formula & symmetry & functional & E_above_hull [meV atom⁻¹] & cohesive energy [eV per atom] & density ρ [g/cm^3] \\
\hline
Mg(H$_2$PO$_4$)$_2$·2H$_2$O & P2$_1$/c & r²SCAN+rVV10 & 0.0 & 4.44 & 2.31 \\